DFT results

DFT-r2SCAN run on Ba9B60O20 (P21) finished: shear modulus = 133 GPa, Young's modulus = 309 GPa
r2SCAN+U run on FeTcO3 (Cc) finished: shear modulus = 75 GPa, Young's modulus = 202 GPa
DFT-PBEsol run on Ti5NiSb2 (I4/mcm) finished: shear modulus = 47 GPa, Young's modulus = 126 GPa
DFT-r2SCAN run on Co3Se4 (Cmmm) finished: shear modulus = 28 GPa, Young's modulus = 75 GPa
DFT-r2SCAN run on Ni2Pd6Te (Cmmm) finished: shear modulus = 53 GPa, Young's modulus = 142 GPa
DFT-r2SCAN run on β-Si3N4 finished: shear modulus = 131 GPa, Young's modulus = 336 GPa; vs lab value: shear modulus 123 GPa (β), Young's modulus 310 GPa (ceramic, hot-pressed, >95% Si3N4)
DFT-r2SCAN run on Rh3WO8 (Immm) finished: shear modulus = 74.6 GPa, Young's modulus = 204 GPa
r2SCAN+U run on Fe3O4 (R-3) finished: shear modulus = 22 GPa, Young's modulus = 61 GPa; vs lab value: Fe3O4 (magnetite, Fd-3m): Young's modulus 230.8 GPa; Fe3O4 (magnetite, inverse spinel, Fd-3m): shear modulus 60.3 GPa (single crystal, VRH average from single-crystal constants, GHz ultrasonic interferometry)
r2SCAN+U run on CoTiO4 (I41md) finished: shear modulus = 108 GPa, Young's modulus = 281 GPa
DFT-r2SCAN run on SiO2 (I-43m) finished: shear modulus = 24 GPa, Young's modulus = 51 GPa; vs lab value: SiO2 (amorphous): shear modulus 32 GPa (293 K); SiO2 (amorphous, vitreous): Young's modulus 73 GPa (298 K)
r2SCAN+rVV10 run on TeO2 (P2_12_12_1) finished: shear modulus = 24 GPa, Young's modulus = 62 GPa; vs lab value: TeO2 (P41212): Young's modulus 45 GPa; TeO2 (paratellurite, P41212): shear modulus 20.4 GPa (298 K, isotropic average)
DFT-r2SCAN run on Mn2Ru2RhSn (P-3m1) finished: shear modulus = 100 GPa, Young's modulus = 256 GPa
r2SCAN+U run on Al2VO4 (Cmcm) finished: shear modulus = 110 GPa, Young's modulus = 281 GPa
r2SCAN+U run on Co2As2O5 (P-1) finished: shear modulus = 28 GPa, Young's modulus = 69 GPa
r2SCAN+U run on SrFe8Sc4V2O24 (P-3m1) finished: shear modulus = 61 GPa, Young's modulus = 163 GPa
DFT-r2SCAN run on BaCdO2 (P4/mmm) finished: shear modulus = 42 GPa, Young's modulus = 109 GPa
r2SCAN+U run on SrCa7V6O14 (R-3) finished: shear modulus = 90 GPa, Young's modulus = 222 GPa
DFT-r2SCAN run on PrH3 (Pnma) finished: shear modulus = 37.6 GPa, Young's modulus = 96.4 GPa
DFT-r2SCAN run on ZnAl2Se4 (Imma) finished: shear modulus = 37 GPa, Young's modulus = 95 GPa
DFT-r2SCAN run on Mg5Sn3Ge2P10 (I-4) finished: shear modulus = 32 GPa, Young's modulus = 82 GPa
DFT-r2SCAN run on NaSrNbVO6 (P2_1) finished: shear modulus = 86 GPa, Young's modulus = 207 GPa
DFT-r2SCAN run on Nb3Fe8Zn (P3m1) finished: shear modulus = 90 GPa, Young's modulus = 230 GPa
DFT-r2SCAN run on ReIrB2 (P-6m2), spin polarization neglected finished: shear modulus = 173 GPa, Young's modulus = 445 GPa
DFT-PBEsol run on NbVMnH (C2/m) finished: shear modulus = 66 GPa, Young's modulus = 179 GPa